DFT results

Compound	Functional	High-frequency dielectric constant	RI	Refractive index anisotropy (Δn)	sub-bandgap reflectance	Electronic part of the polarisability (αel) [Å³ per formula unit]
tetragonal AgTe2Tm	HSE06	9.24	3.04	0.130	0.255	19.8